Calculations on an atomically thin sheet of MoSe2 (P2_1/m) (1 layer) with SevenNet-0+D3(BJ) (machine-learned potential) (remark: doubtful) yield a cleavage energy E_cl of 0.53 J/m².
With SevenNet-l3i5 (machine-learned potential), we obtain for In3PSbAs (Pmm2) a Hill shear modulus of 20.94 GPa, a VRH Young's modulus of 54.36 GPa, a maximum phonon frequency at Γ (simulation cell) of 302.3 cm^-1, an alloy formation enthalpy from the Pmm2 parent compounds In3PAs2 and In3PSb2 of -2.843 meV per atom, a Poisson's ratio (Voigt–Reuss–Hill average) of 0.298 and an empirically estimated Vickers hardness of 3.162 GPa.
With optB86b-vdW, we obtain for IrPt2Pd2Ni3Si4 (Pm) a theoretical band gap of 0.00 eV.
With DFT-LDA, we obtain for In4B2P3As3 (Cm) a V/N of 20.7 Å³/atom.
With GGA-PBEsol, we obtain for C_i^0 in SnSi5C6 (P3m1) (48-atom cell) (remark: doubtful: the moment doesn't fit the electron count, so bands are partly filled on this k-mesh) a total spin moment m_s of the cell of 0.875 μ_B and a largest local magnetic moment (spin contribution) of 0.237 μ_B.
Calculations on SrLa2O4 (Cmcm) with GGA-PBE yield a Hill shear modulus of 23.05 GPa, a VRH Young's modulus of 63.73 GPa, a Poisson's ratio (Voigt–Reuss–Hill average) of 0.383, a longitudinal wave speed c_L in a polycrystal of 4.585 km s⁻¹, a polycrystalline shear wave velocity of 2.000 km s⁻¹ and a Θ_D (elastic) of 258.1 K.
Calculations on the (11-20) surface of In2CO (R3m) (3.7 Å film) with GGA-PBE yield a theoretical minimum direct band gap of 1.114 eV.
With GGA-PBEsol, we obtain for the Sr2InPO6(110) surface (Fm-3m) (10.9 Å film) an ionization energy of 5.26 eV.